{"formula": "La3Zn4Si4", "sg": "Immm", "xc": "r2SCAN meta-GGA", "absorption of a small sphere in water (400 to 700 nm) [μm²/μm³]": 12, "absorption of a small sphere in water (700 to 1350 nm) [μm²/μm³]": 5.0}
{"formula": "SrMgPtZn2", "sg": "Imm2", "xc": "r2SCAN meta-GGA", "absorption of a small sphere in water (400 to 700 nm) [μm²/μm³]": 27, "absorption of a small sphere in water (700 to 1350 nm) [μm²/μm³]": 3.7}
{"formula": "Sc4ZrN5", "sg": "Immm", "xc": "r2SCAN meta-GGA", "absorption of a small sphere in water (400 to 700 nm) [μm²/μm³]": 4.1, "absorption of a small sphere in water (700 to 1350 nm) [μm²/μm³]": 28}
{"formula": "LaPd4In2Sn", "sg": "R-3m", "xc": "r2SCAN meta-GGA", "absorption of a small sphere in water (400 to 700 nm) [μm²/μm³]": 27, "absorption of a small sphere in water (700 to 1350 nm) [μm²/μm³]": 4.5}
{"formula": "Ba2RhPtBi4", "sg": "Amm2", "xc": "r2SCAN+rVV10", "absorption of a small sphere in water (400 to 700 nm) [μm²/μm³]": 20, "absorption of a small sphere in water (700 to 1350 nm) [μm²/μm³]": 7.5}
{"formula": "Cu3GeSe4", "sg": "I-42m", "xc": "r2SCAN meta-GGA", "absorption of a small sphere in water (400 to 700 nm) [μm²/μm³]": 12, "absorption of a small sphere in water (700 to 1350 nm) [μm²/μm³]": 13}
{"formula": "Y6InS4", "sg": "Cmcm", "xc": "r2SCAN meta-GGA", "absorption of a small sphere in water (400 to 700 nm) [μm²/μm³]": 33, "absorption of a small sphere in water (700 to 1350 nm) [μm²/μm³]": 7.7}
{"formula": "BaTiTe3", "sg": "P63/mmc", "xc": "r2SCAN+rVV10", "absorption of a small sphere in water (400 to 700 nm) [μm²/μm³]": 15, "absorption of a small sphere in water (700 to 1350 nm) [μm²/μm³]": 8.0}
{"formula": "CaRhPd", "sg": "Imma", "xc": "r2SCAN meta-GGA", "absorption of a small sphere in water (400 to 700 nm) [μm²/μm³]": 20, "absorption of a small sphere in water (700 to 1350 nm) [μm²/μm³]": 3.8}
{"formula": "La2ZrIr4Ge3", "sg": "P-4m2", "xc": "r2SCAN meta-GGA", "absorption of a small sphere in water (400 to 700 nm) [μm²/μm³]": 11, "absorption of a small sphere in water (700 to 1350 nm) [μm²/μm³]": 6.0}
{"formula": "Y2C electride", "sg": "R-3m", "xc": "r2SCAN+rVV10", "absorption of a small sphere in water (400 to 700 nm) [μm²/μm³]": 19, "absorption of a small sphere in water (700 to 1350 nm) [μm²/μm³]": 8.8}
{"formula": "NaMo3S3", "sg": "P63/m", "xc": "r2SCAN meta-GGA", "absorption of a small sphere in water (400 to 700 nm) [μm²/μm³]": 5.2, "absorption of a small sphere in water (700 to 1350 nm) [μm²/μm³]": 0.90}
{"formula": "Zr6NbBi2", "sg": "P-62m", "xc": "r2SCAN meta-GGA", "absorption of a small sphere in water (400 to 700 nm) [μm²/μm³]": 14, "absorption of a small sphere in water (700 to 1350 nm) [μm²/μm³]": 4.3}
{"formula": "YSc5Ru4", "sg": "P4/mmm", "xc": "r2SCAN meta-GGA", "absorption of a small sphere in water (400 to 700 nm) [μm²/μm³]": 16, "absorption of a small sphere in water (700 to 1350 nm) [μm²/μm³]": 7.9}
{"formula": "Fe2PtGa", "sg": "P4/mmm", "xc": "r2SCAN meta-GGA", "absorption of a small sphere in water (400 to 700 nm) [μm²/μm³]": 17, "absorption of a small sphere in water (700 to 1350 nm) [μm²/μm³]": 4.5}
{"formula": "CaMg4", "sg": "I4/m", "xc": "r2SCAN meta-GGA", "absorption of a small sphere in water (400 to 700 nm) [μm²/μm³]": 14, "absorption of a small sphere in water (700 to 1350 nm) [μm²/μm³]": 2.1}
{"formula": "ScPd9Zn2", "sg": "P4/mmm", "xc": "r2SCAN meta-GGA", "absorption of a small sphere in water (400 to 700 nm) [μm²/μm³]": 14, "absorption of a small sphere in water (700 to 1350 nm) [μm²/μm³]": 6.2}
{"formula": "LaMgAgGa", "sg": "F-43m", "xc": "r2SCAN meta-GGA", "absorption of a small sphere in water (400 to 700 nm) [μm²/μm³]": 17, "absorption of a small sphere in water (700 to 1350 nm) [μm²/μm³]": 4.1}
{"formula": "La3Ni4Ge2", "sg": "C2/m", "xc": "r2SCAN meta-GGA", "absorption of a small sphere in water (400 to 700 nm) [μm²/μm³]": 20, "absorption of a small sphere in water (700 to 1350 nm) [μm²/μm³]": 5.0}
{"formula": "Ni6AsTe2", "sg": "I4mm", "xc": "r2SCAN meta-GGA", "absorption of a small sphere in water (400 to 700 nm) [μm²/μm³]": 22, "absorption of a small sphere in water (700 to 1350 nm) [μm²/μm³]": 5.5}
{"formula": "Au3AlBi2", "sg": "Pm", "xc": "r2SCAN meta-GGA", "absorption of a small sphere in water (400 to 700 nm) [μm²/μm³]": 9.4, "absorption of a small sphere in water (700 to 1350 nm) [μm²/μm³]": 2.9}
{"formula": "CaScPd6", "sg": "P4/mmm", "xc": "r2SCAN meta-GGA", "absorption of a small sphere in water (400 to 700 nm) [μm²/μm³]": 13, "absorption of a small sphere in water (700 to 1350 nm) [μm²/μm³]": 6.1}
{"formula": "Mg2Pd2Sn", "sg": "P4/mbm", "xc": "r2SCAN meta-GGA", "absorption of a small sphere in water (400 to 700 nm) [μm²/μm³]": 18, "absorption of a small sphere in water (700 to 1350 nm) [μm²/μm³]": 2.7}
{"formula": "LaMg2Ag4", "sg": "I4/mmm", "xc": "r2SCAN meta-GGA", "absorption of a small sphere in water (400 to 700 nm) [μm²/μm³]": 25, "absorption of a small sphere in water (700 to 1350 nm) [μm²/μm³]": 4.7}